Task: estimate the GGA-PBEsol result for CuAu-I Ga0.5Al0.5As.
Answer: average volume per atom 23 Å³/atom

Q: What does GGA-PBEsol give for rhombohedral ordered Zn0.5Hg0.5S0.5Se0.5 (No. 160) (+0.5% (0001) biaxial strain)?
A: The ε_⊥ (normal to the (0001) plane) is -0.401 %.

Q: What does GGA-PBE give for TiVO4 (I-4m2) (started as I-4m2)?
A: The lattice parameter along the a axis is 3.767 Å, the unit-cell parameter c is 9.566 Å, the volumetric mass density is 3.984 g/cm3, the average nearest-neighbour interatomic distance is 1.927 Å and the minimum V–neighbor distance d_min is 1.919 Å.

Q: What does GGA-PBE give for Nb (Im-3m)?
A: The bulk modulus B is 168 GPa.
Experiment gives it a bulk modulus of 170.3 GPa (bcc, polycrystal, 298 K).

Q: What does PET-MAD-S 1.6 (machine-learned potential) give for rhombohedral K4GaTaCl12 (No. 166)?
A: The average volume per atom is 28 Å³/atom.

Q: What does GGA-PBEsol give for cubic LiCo3C (No. 221) (ferromagnetically ordered)?
A: The average volume per atom is 10 Å³/atom.

Task: estimate the GGA-PBEsol result for hexagonal ThSi (No. 194) (initially wurtzite).
Answer: E_f -0.1 eV/atom
When ThSi (Pnma) is measured, the formation enthalpy is -126 kJ/mol (298 K).

Q: What does HSE06@PBE give for WMoO6 (P4/nmm) (at 2.5 GPa)?
A: The calculated electronic band gap is 1.8 eV.

Task: estimate the GGA-PBEsol result for SiGe (Pm) (-2% uniaxial strain along [001]).
Answer: lattice parameter along the a axis 6.787 Å, b-axis length 3.957 Å, unit-cell parameter c 6.663 Å, volumetric mass density 3.945 g/cm3, average nearest-neighbour interatomic distance 2.374 Å and minimum first-shell coordination distance d_min of Si 2.355 Å

Q: What does GW (G0W0 from PBE) give for orthorhombic Mg3PAs (No. 67)?
A: The calculated electronic band gap is 1.0 eV.

Task: estimate the GGA-PBE result for orthorhombic HfTaSi (No. 38) (+3% axial strain in the [010] direction).
Answer: distance from tantalum to the furthest atom in its first coordination sphere 2.970 Å and average transverse strain -1.176 %

Q: What does GGA-PBE give for tetragonal K3NbO8 (No. 121)?
A: The average volume per atom is 16 Å³/atom.

Task: estimate the HSE06@PBE result for hexagonal LiCl (No. 186) (-0.8% (0001) biaxial strain).
Answer: calculated electronic band gap 7.4 eV
Experimentally, unstrained LiCl (NaCl structure, Fm-3m) has a band gap of 9.4 eV.

Q: What does PBEsol+SOC give for orthorhombic AuCuSn8 (No. 21) (+4.5% shear deformation between [100] and [001])?
A: The density of states within about 0.2 eV of the Fermi energy is 0.448 states/eV per atom.

Task: estimate the r²SCAN result for tetragonal Ag2Cu2PI (No. 99).
Answer: density of states within about 0.2 eV of the Fermi energy 0.125 states/eV per atom

Task: estimate the GGA-PBE result for K6TaNbSe8 (R3).
Answer: average volume per atom 34 Å³/atom